ordered LiI$_{0.75}$Cl$_{0.25}$ (#221) / r²SCAN (remark: doubtful: the cell and its end members may not have kept one structure) / energy of mixing from LiCl and LiI in the Fm-3m structure: 55.54 meV/atom